Calculated properties

- monoclinic Mg₄STe₃ [Cm, monoclinic]: r2SCAN (remark: without LO-TO splitting) highest optical phonon frequency at Γ 326 cm⁻¹
- cubic MgAg₅ [F4̄3m, cubic]: HSE06 (remark: without LO-TO splitting) highest optical phonon frequency at Γ 252 cm⁻¹
- tetragonal HfTiO₄ [I4₁md, tetragonal]: PBEsol (remark: without LO-TO splitting) highest optical phonon frequency at Γ 798 cm⁻¹
- tetragonal TiRh₂Zn [P4/mmm, tetragonal]: HSEsol (remark: without LO-TO splitting) highest optical phonon frequency at Γ 313 cm⁻¹
- tetragonal TaMo₈ [I4/mmm, tetragonal], at 1.5 GPa: EAM (force field) (remark: without LO-TO splitting) highest optical phonon frequency at Γ 255 cm⁻¹
- trigonal Ca₂Au₂PSb [P3m1, trigonal], at 4 GPa: r2SCAN (remark: without LO-TO splitting) highest optical phonon frequency at Γ 229 cm⁻¹
- trigonal In₂Al₂AsSb₃ [P3m1, trigonal]: PET-OMAD-S (machine-learned potential) (remark: without LO-TO splitting) highest optical phonon frequency at Γ 337 cm⁻¹
- trigonal HfSn₂S₆ [P3̄1m, trigonal]: r2SCAN+D3(BJ) (remark: without LO-TO splitting) highest optical phonon frequency at Γ 332 cm⁻¹